rev-vdW-DF2//r2SCAN+rVV10 predicts that the reaction RuO4 → RuO4 (which only trades O with the surface, and is left with no bond to it) on α-cristobalite SiO2(101) with 4.9 Cl per nm² (1.63 nm² cell) (remark: r2SCAN+rVV10 missed its lab check on barriers) has an activation energy Ea referenced to the adsorbed state of 2.74 eV and a transition-state energy relative to the separated reactants of 2.46 eV.

r2SCAN+rVV10 gives the reaction Ru(cymene)(chd) → C16H21Ru* + H* (by C-H scission; Ru(cymene)(chd) = (1,3-cyclohexadiene)(p-cymene)ruthenium) on TiN(111), with a full layer of O in the places of the next N, and H on one O in three (0.93 nm² cell) (remark: this method missed its lab check on barriers; crowded by its periodic images) an activation energy Ea referenced to the adsorbed state of 3.15 eV and a transition-state energy relative to the separated reactants of 1.79 eV.

r2SCAN+rVV10 gives the reaction Ru(dmpd)* + H2 → RuH(dmpd)* + H* (with that H on an atom that held the fragment) on amorphous HfO2 with 6.7 OH·nm⁻² following the surface reaction O-H* + Ru(dmpd)2 → O-Ru(dmpd)* + Hdmpd (1.19 nm² of surface per supercell) (remark: not checked against measurements; one patch of a glass that a learned potential made; the precursor's own reaction is doubtful) an activation energy Ea referenced to the adsorbed state of 0.92 eV and a transition-state energy relative to the separated reactants of 0.52 eV.

optB88-vdW//r2SCAN+rVV10 gives the reaction Si-H* + GeCl4 → Si-Cl* + GeHCl3 on Si(110) at 1 ML H coverage (one H on every top-layer Si) (1.25 nm² of surface per supercell) (remark: r2SCAN+rVV10 missed its lab check on barriers) an activation energy Ea referenced to the adsorbed state of 1.64 eV and a transition-state energy relative to the separated reactants of 1.20 eV.